Calculated properties

compound  space group  functional  average volume per atom [Å3/atom]
Ti3Mg3Lu10O24  P-1  r2SCANh  11.5